Simulation summary

SnSi₇ [P4̄3m]
functional: WC
calculated ε(lowest unoccupied) − ε(highest occupied): 0.185 eV

NbP [I41md], Se substituting for P, 10% Se
functional: r²SCAN
calculated ε(lowest unoccupied) − ε(highest occupied): 0.000 eV

GeSe₂ [Fdd2], Sb-for-Ge substitution (SbGe) (site 1 of 2), 16.7% Sb
functional: PBE0
calculated ε(lowest unoccupied) − ε(highest occupied): 1.548 eV
M_tot per cell: 1 Bohr magnetons
maximum atom-resolved spin moment: 0.236 Bohr magnetons

Hg₂Zn₃S₂Se₃ [Cm], neutral Hg vacancy (VHg) (next to 1 S and 3 Se), 30-atom cell
functional: GGA-PBEsol
calculated ε(lowest unoccupied) − ε(highest occupied): 0.000 eV
calculated maximum gap around the Fermi energy: 0.211 eV

Ge₃Si₅ [P3m1], neutral Ge vacancy (VGe) (site 1 of 3), 32-atom cell
functional: vdW-DF
calculated ε(lowest unoccupied) − ε(highest occupied): 0.000 eV

4H-Ge, under -3% of biaxial strain in the (0001) plane
functional: r²SCAN
calculated ε(lowest unoccupied) − ε(highest occupied): 0.096 eV

Sn3SSe5 [P3m1], P substituting for Se (site 5 of 5), 1 in 20
functional: LDA
remark: doubtful: the moment doesn't fit the electron count, so bands are partly filled on this k-mesh
calculated ε(lowest unoccupied) − ε(highest occupied): 0.000 eV

Sb₄SSe₂Te₃, Bi-for-Se substitution (BiSe) (6-fold site) in a sheet, 1 in 4
functional: HSE
calculated ε(lowest unoccupied) − ε(highest occupied): 0.000 eV

Cd₆S₅Te [P3m1], neutral Li interstitial (Liᵢ), 36-atom cell
functional: GGA-PBEsol
calculated ε(lowest unoccupied) − ε(highest occupied): 0.000 eV

SnSi₂Ge₃ [I4̄m2], C-for-Ge substitution (CGe) (next to 4 Si), 3.7% C
functional: LDA
calculated ε(lowest unoccupied) − ε(highest occupied): 0.000 eV

HfZrTi2O8 [C222], neutral Ti vacancy, 36-atom cell
functional: HSE
calculated ε(lowest unoccupied) − ε(highest occupied): 2.609 eV
M_tot per cell: 2 Bohr magnetons
maximum atom-resolved spin moment: 0.571 Bohr magnetons

rutile MnF₂ [P4₂/mnm], Fe-for-Mn substitution (FeMn), 1 in 8
functional: PBE+U
calculated ε(lowest unoccupied) − ε(highest occupied): 2.231 eV